Calculated properties

metathesis reaction RhCl(PF3)2 + SiH2I2 → RhI(PF3)2 + SiH2ClI in the gas phase
functional: PBE0-D3(BJ)//ωB97X-D3(BJ)
remark: not checked against measurements; the saddle lies below the separated products
activation enthalpy ΔH‡ at 298 K for the singlet pathway from isolated reactants: -67.4 kJ/mol

gas-phase protolysis Mo((CH3)3CN)2(N(CH3)2)2 + CH3CH(CH3)OH → Mo(CH3CH(CH3)O)((CH3)3CN)2(N(CH3)2) + HN(CH3)2
functional: ωB97M-V//ωB97X-D3(BJ)
remark: this method missed its lab check on activation energies
activation enthalpy ΔH‡ at 298 K for the singlet pathway from isolated reactants: -1.1 kJ/mol

gas-phase abstraction Ru(CH2CHCHCH2)(PhEt) + Br → Ru(cyclo[C(CHCH3)CHCHCHCHCH])(CH2CHCHCH2) + HBr, PhEt: ethylbenzene
functional: r2SCAN-D4//ωB97X-D3(BJ)
remark: the same calculation in ωB97M-V missed its lab check on activation energies; the saddle lies below the separated products
doublet TS enthalpy relative to isolated reactants (T = 298 K): -58.0 kJ/mol

the gas-phase abstraction Cu(iPr-amd) + O → Cu(CH3CH(CH2)NC(CH3)NCH(CH3)CH3) + OH, iPr-amd: N,N'-diisopropylacetamidinate
functional: PBE0-D3(BJ)//ωB97X-D3(BJ)
remark: the same calculation in ωB97M-V missed its lab check on activation energies; the saddle lies below the separated products
ΔH‡ (298 K, triplet path, vs. separated reactants): -214.3 kJ/mol

protonolysis reaction Ru(NH2)2F3(g) + NH3(g) → Ru(NH2)3F2(g) + HF(g)
functional: PBE0-D3(BJ)//ωB97X-D3(BJ)
remark: the same calculation in ωB97M-V missed its lab check on activation energies
doublet TS enthalpy relative to isolated reactants (T = 298 K): -0.5 kJ/mol

protonolysis reaction GeH2(OCH3)2(g) + CH3OH(g) → GeH(OCH3)3(g) + H2(g)
functional: r2SCAN-D4//ωB97X-D3(BJ)
remark: the same calculation in ωB97M-V missed its lab check on activation energies
activation enthalpy ΔH‡ at 298 K for the singlet pathway from isolated reactants: 117.5 kJ/mol

the gas-phase reaction Ru(acac)2(CO) + SiH3NHSiH3 → RuH(N(SiH3)2)(acac)2(CO), second reactant: a molecular model of an imide bridge; surface modeled: silicon nitride; acac: acetylacetonate
functional: PBE0-D3(BJ)//ωB97X-D3(BJ)
remark: not checked against measurements
activation enthalpy ΔH‡ at 298 K for the singlet pathway from isolated reactants: 109.2 kJ/mol

gas-phase ligand exchange Ni(CH2CHCH2)Cp + SiH2I2 → NiCpI + SiH2ICH2CHCH2
functional: PW6B95-D3(BJ)//ωB97X-D3(BJ)
remark: not checked against measurements
ΔH‡ (298 K, triplet path, vs. separated reactants): 69.5 kJ/mol

vapor-phase H2S addition to OsO4 producing OsO3(OH)(SH)
functional: ωB97M-V//ωB97X-D3(BJ)
remark: not checked against measurements
activation enthalpy ΔH‡ at 298 K for the singlet pathway from isolated reactants: 122.4 kJ/mol

the gas-phase protolysis WCl5 + HBr → WBrCl4 + HCl
functional: ωB97M-V//ωB97X-D3(BJ)
remark: this method missed its lab check on activation energies; strong spin-orbit coupling is left out
doublet TS enthalpy relative to isolated reactants (T = 298 K): 11.6 kJ/mol

protonolysis reaction MoF6(g) + PH3(g) → Mo(PH2)F5(g) + HF(g)
functional: r2SCAN-D4//ωB97X-D3(BJ)
remark: the same calculation in ωB97M-V missed its lab check on activation energies
activation enthalpy ΔH‡ at 298 K for the singlet pathway from isolated reactants: 120.7 kJ/mol

protolytic cleavage of a ligand from TiI4 by CH3C(O)OH yielding Ti(CH3C(O)O)I3 and HI in the gas phase
functional: PBE0-D3(BJ)//ωB97X-D3(BJ)
remark: the same calculation in ωB97M-V missed its lab check on activation energies
activation enthalpy ΔH‡ at 298 K for the singlet pathway from isolated reactants: 13.6 kJ/mol

protonolysis reaction WHCl5(g) + H2(g) → WH2Cl4(g) + HCl(g)
functional: PW6B95-D3(BJ)//ωB97X-D3(BJ)
remark: the same calculation in ωB97M-V missed its lab check on activation energies; a lower saddle may exist
activation enthalpy ΔH‡ at 298 K for the singlet pathway from isolated reactants: 89.8 kJ/mol

protonolysis reaction MoO2(CH3O)Br(g) + CH3OH(g) → MoO2(CH3O)2(g) + HBr(g)
functional: CCSD(T)//ωB97X-D3(BJ)
remark: the same calculation in ωB97M-V missed its lab check on activation energies; the saddle lies below the separated products; its basis overbinds saddles with such heavy atoms, so the barrier is probably too low
activation enthalpy ΔH‡ at 298 K for the singlet pathway from isolated reactants: 24.2 kJ/mol

protonolysis reaction SiF4(g) + PH3(g) → PH2SiF3(g) + HF(g)
functional: CCSD(T)//ωB97X-D3(BJ)
remark: the same calculation in ωB97M-V missed its lab check on activation energies
activation enthalpy ΔH‡ at 298 K for the singlet pathway from isolated reactants: 254.4 kJ/mol

protonolysis reaction Ta(CH3)2(NH2)Cl2(g) + NH3(g) → Ta(CH3)(NH2)2Cl2(g) + CH4(g)
functional: ωB97M-V//ωB97X-D3(BJ)
remark: this method missed its lab check on activation energies
activation enthalpy ΔH‡ at 298 K for the singlet pathway from isolated reactants: 52.5 kJ/mol

the gas-phase protolysis WO(CH3O)2Cl2 + CH3OH → WO(CH3O)3Cl + HCl
functional: PBE0-D3(BJ)//ωB97X-D3(BJ)
remark: the same calculation in ωB97M-V missed its lab check on activation energies; the saddle lies below the separated products
activation enthalpy ΔH‡ at 298 K for the singlet pathway from isolated reactants: -10.8 kJ/mol

gas-phase protolysis Pt(MeCp)(CH3)3 + CH3C(O)OH → Pt(CH3C(O)O)(CH3)3 + MeCpH, MeCpH: 1-methylcyclopentadiene
functional: PBE0-D3(BJ)//ωB97X-D3(BJ)
remark: the same calculation in ωB97M-V missed its lab check on activation energies; part of the path wasn't followed, so the barrier may be higher
activation enthalpy ΔH‡ at 298 K for the singlet pathway from isolated reactants: 59.2 kJ/mol

the gas-phase protolysis TaHI4 + H2 → TaH2I3 + HI
functional: ωB97M-V//ωB97X-D3(BJ)
remark: this method missed its lab check on activation energies
activation enthalpy ΔH‡ at 298 K for the singlet pathway from isolated reactants: 117.5 kJ/mol

metathesis reaction InH2(CH3) + SiH4 → InH3 + SiH3CH3 in the gas phase
functional: PW6B95-D3(BJ)//ωB97X-D3(BJ)
remark: not checked against measurements
activation enthalpy ΔH‡ at 298 K for the singlet pathway from isolated reactants: 119.9 kJ/mol

silylation channel of the gas-phase RuOF4 + SiH2Cl2 reaction leading to RuO(SiHCl2)F3 + HF
functional: PBE0-D3(BJ)//ωB97X-D3(BJ)
remark: not checked against measurements
activation enthalpy ΔH‡ at 298 K for the singlet pathway from isolated reactants: 117.7 kJ/mol

ligand-exchange reaction SiH(CH3)2(N(CH3)2) + SiH4 → SiH2(CH3)(N(CH3)2) + SiH3CH3 in the gas phase
functional: CCSD(T)//ωB97X-D3(BJ)
remark: not checked against measurements
activation enthalpy ΔH‡ at 298 K for the singlet pathway from isolated reactants: 263.6 kJ/mol

the gas-phase protolysis BClI2 + HI → BI3 + HCl
functional: PW6B95-D3(BJ)//ωB97X-D3(BJ)
remark: the same calculation in ωB97M-V missed its lab check on activation energies
activation enthalpy ΔH‡ at 298 K for the singlet pathway from isolated reactants: 95.5 kJ/mol

the gas-phase oxidative addition Ir(EtCp)(CO) + H2O → IrH(EtCp)(OH)(CO)
functional: r2SCAN-D4//ωB97X-D3(BJ)
remark: the same calculation in ωB97M-V missed its lab check on activation energies; strong spin-orbit coupling is left out
ΔH‡ (298 K, triplet path, vs. separated reactants): 99.9 kJ/mol